First-principles data

- Fe3GaAl2 (space group P4/mmm): DFT-PBEsol unit-cell parameter a 2.845 Å, c-axis lattice parameter 8.537 Å, density ρ 6.997 g cm⁻³, average nearest-neighbor distance ⟨d_NN⟩ 2.462 Å
- Ti3NiS6 (space group R-3), under uniaxial strain of -3% in the [1-100] direction: DFT-PBEsol D(E) averaged from about 0.2 eV below to about 0.2 eV above E_F 0.360 states/eV per atom, strain energy 7.909 meV per atom, uniaxial stress (+ tensile, − compressive) -5.130 GPa